Simulation summary

compound & symmetry & case & method & remark & result & experiment \\
\hline
Pb4SO3 & Pm & - & rVV10 & - & calculated band gap 1.32 eV & - \\
CaCu5-type Cu5Sr & - & Zr incorporated on the Sr sublattice, 25% Zr substitution & PBE & - & electronic DOS in a window of about ±0.4 eV centered on the Fermi energy 0.503 states/eV per atom & - \\
sphalerite-type cadmium selenide & - & (110) slab, film thickness 11.0 Å & r2SCAN & - & calculated band gap 1.61 eV & bulk CdSe (zincblende, F-43m): band gap 1.7 eV (300 K) \\
Mg3CdSnSiO8 & R3m & - & PBEsol & doubtful & hole effective mass m_h* harmonically averaged over directions 1.706 mₑ & - \\
TlNi2S2 & I4/mmm & (101) slab, film thickness 10.7 Å & PBEsol & - & work function φ 4.88 eV & - \\
WV2Ge6 & C222 & - & PET-OMAD-S (machine-learned potential) & - & polycrystalline shear modulus in the Voigt-Reuss-Hill approximation 107.8 GPa; VRH-averaged elastic modulus E 263.2 GPa & - \\
BiAgO2 & C2/m & (010) slab, film thickness 8.8 Å & LDA & - & electron affinity 3.76 eV & - \\
Ni2Al5 & C2/m & (100) surface, 8.9 Å film & LDA & doubtful: it includes the strain energy of another functional's geometry & surface energy per unit area 1.35 J/m² & - \\
B11 AgTi & P4/nmm & (100) slab, film thickness 8.7 Å & PBE & - & surface energy per unit area 1.59 J/m² & - \\
GaInSc2Y2N6 & C2 & - & PBEsol & - & volume per atom 12.3 Å³/atom & - \\
AlGaN2 & P3m1 & C incorporated on the N sublattice (site 5 of 6), 5.56% C substitution & RPBE & doubtful & net spin magnetic moment per cell 1 μ_B & - \\
CoFe & Cmmm & (100) surface, 8.3 Å film & WC & - & calculated band gap 0.00 eV & bulk CoFe (phase not stated): band gap 0 eV (metallic, no gap) \\
NbPS & Immm & (001) slab, film thickness 17.8 Å & LDA & - & electronic DOS in a window of about ±0.2 eV centered on the Fermi energy 0.440 states/eV per atom & - \\
rock-salt ZrN & Fm-3m & (001) surface, 15.9 Å film & r2SCAN & doubtful: it includes the strain energy of another functional's geometry & surface energy per unit area 1.53 J/m² & - \\
Ti2HfN3 & Immm & (001) slab, film thickness 13.9 Å & RPBE & - & electronic DOS in a window of about ±0.2 eV centered on the Fermi energy 0.375 states/eV per atom & - \\
2H-tin disulfide & P-3m1 & two-dimensional structure, 3-layer & PBEsol+D3(BJ) & - & electron affinity 5.27 eV & SnS2 (P-3m1): electron affinity 4.16 eV (single crystal, 300 K, slight surface contamination, possible band bending, XPS and IPES) \\